| compound | symmetry | theory | result |
|---|---|---|---|
| Sm5Ge3C | P63/mcm | DFT-r2SCAN | mean Bader charge on samarium atoms 1.48 e; mean Bader charge on germanium atoms -1.82 e; mean Bader charge on carbon atoms -1.96 e |
| BiRh(SeO3)3 | P212121 | DFT-r2SCAN | mean Bader charge on bismuth atoms 2.09 e; mean Bader charge on rhodium atoms 1.47 e; mean Bader charge on selenium atoms 2.07 e; mean Bader charge on oxygen atoms -1.09 e |
| Rb4CdPu3O12 | Im-3m | r²SCAN+U | mean Bader charge on rubidium atoms 0.85 e; mean Bader charge on cadmium atoms 1.39 e; mean Bader charge on plutonium atoms 2.68 e; mean Bader charge on oxygen atoms -1.07 e |
| orthorhombic SnGe5Te7 | Cmc2_1 | r²SCAN+rVV10 | mean Bader charge on tin atoms 0.66 e; mean Bader charge on germanium atoms 0.40 e; mean Bader charge on tellurium atoms -0.38 e |
| orthorhombic TlCuThSe3 | Cmcm | r²SCAN+rVV10 | mean Bader charge on thallium atoms 0.62 e; mean Bader charge on copper atoms 0.30 e; mean Bader charge on thorium atoms 2.19 e; mean Bader charge on selenium atoms -1.04 e |
| rhombohedral Cs2NaIrF6 | R-3m | DFT-r2SCAN | mean Bader charge on cesium atoms 0.93 e; mean Bader charge on sodium atoms 0.90 e; mean Bader charge on iridium atoms 1.68 e; mean Bader charge on fluorine atoms -0.74 e |
| Ti3Pd4In | Pmma | DFT-r2SCAN | mean Bader charge on titanium atoms 1.34 e; mean Bader charge on palladium atoms -1.09 e; mean Bader charge on indium atoms 0.32 e |
| BaSrYBiO6 | F-43m | DFT-r2SCAN | mean Bader charge on barium atoms 1.59 e; mean Bader charge on strontium atoms 1.67 e; mean Bader charge on yttrium atoms 2.21 e; mean Bader charge on bismuth atoms 2.65 e; mean Bader charge on oxygen atoms -1.35 e |
| monoclinic Rb2CeScSe4 | P2/m | r²SCAN+rVV10 | mean Bader charge on rubidium atoms 0.78 e; mean Bader charge on cerium atoms 1.80 e; mean Bader charge on scandium atoms 1.84 e; mean Bader charge on selenium atoms -1.30 e |
| monoclinic Y2PdGeSi | C2/m | DFT-r2SCAN | mean Bader charge on yttrium atoms 1.61 e; mean Bader charge on palladium atoms -1.06 e; mean Bader charge on germanium atoms -1.58 e; mean Bader charge on silicon atoms -0.59 e |
| rhombohedral Hf3Co4Zn | R-3m | DFT-r2SCAN | mean Bader charge on hafnium atoms 1.44 e; mean Bader charge on cobalt atoms -1.07 e; mean Bader charge on zinc atoms -0.05 e |
| monoclinic HgReO4Cl | C2/m | r²SCAN+rVV10 | mean Bader charge on mercury atoms 1.13 e; mean Bader charge on rhenium atoms 2.96 e; mean Bader charge on oxygen atoms -0.92 e; mean Bader charge on chlorine atoms -0.43 e |
| tetragonal LaRh4As3 | P4/mmm | DFT-r2SCAN | mean Bader charge on lanthanum atoms 1.56 e; mean Bader charge on rhodium atoms -0.22 e; mean Bader charge on arsenic atoms -0.23 e |
| Cu2AuGe | Pnma | DFT-r2SCAN | mean Bader charge on copper atoms 0.15 e; mean Bader charge on gold atoms -0.52 e; mean Bader charge on germanium atoms 0.21 e |
| tetragonal MgHg2CdS4 | I-42m | r²SCAN+rVV10 | mean Bader charge on magnesium atoms 1.67 e; mean Bader charge on mercury atoms 0.59 e; mean Bader charge on cadmium atoms 0.94 e; mean Bader charge on sulfur atoms -0.95 e |
| tetragonal Sc4Mg5Zr | P4/mmm | DFT-r2SCAN | mean Bader charge on scandium atoms 0.94 e; mean Bader charge on magnesium atoms -0.29 e; mean Bader charge on zirconium atoms -2.32 e |
| tetragonal Fr2TaSCl5 | I4mm | r²SCAN+rVV10 | mean Bader charge on francium atoms 0.89 e; mean Bader charge on tantalum atoms 2.44 e; mean Bader charge on sulfur atoms -0.85 e; mean Bader charge on chlorine atoms -0.67 e |
| orthorhombic SrLaON | Pmma | DFT-r2SCAN | mean Bader charge on strontium atoms 1.49 e; mean Bader charge on lanthanum atoms 1.84 e; mean Bader charge on oxygen atoms -1.48 e; mean Bader charge on nitrogen atoms -1.85 e |
| monoclinic Sc4Bi2SbAs | P2/m | r²SCAN+rVV10 | mean Bader charge on scandium atoms 1.58 e; mean Bader charge on bismuth atoms -1.46 e; mean Bader charge on antimony atoms -1.62 e; mean Bader charge on arsenic atoms -1.78 e |
| monoclinic C32H32N2O4Zn | C2 | r²SCAN+rVV10 | mean Bader charge on nitrogen atoms -1.28 e; mean Bader charge on hydrogen atoms 0.04 e; mean Bader charge on zinc atoms 1.30 e; mean Bader charge on carbon atoms 0.15 e; mean Bader charge on oxygen atoms -1.21 e |
| CeIn2GaI6 | R3 | r²SCAN+U | mean Bader charge on cerium atoms 1.85 e; mean Bader charge on indium atoms 0.67 e; mean Bader charge on gallium atoms 0.61 e; mean Bader charge on iodine atoms -0.63 e |
| Ta2MoTe6 | Cm | r²SCAN+rVV10 | mean Bader charge on tantalum atoms 1.30 e; mean Bader charge on molybdenum atoms 0.67 e; mean Bader charge on tellurium atoms -0.55 e |
| tetragonal ScIr5P | P4/mmm | DFT-r2SCAN | mean Bader charge on scandium atoms 1.65 e; mean Bader charge on iridium atoms -0.35 e; mean Bader charge on phosphorus atoms 0.11 e |
| monoclinic La5Ga4 | C2/m | DFT-r2SCAN | mean Bader charge on lanthanum atoms 1.09 e; mean Bader charge on gallium atoms -1.36 e |